Simulation summary

At the GGA-PBE level, chalcopyrite MgSiN2 (I-42d) (at 7.5 GPa) shows a ΔV/V0 of -3.944 %. At the vdW-DF2 level, Sb₂GaP₃ (Imm2) (in the unit cell of In₂GaP₃) shows a near-Fermi-level density of states (DOS, window half-width ≈ 0.2 eV) of 0.456 states/eV per atom.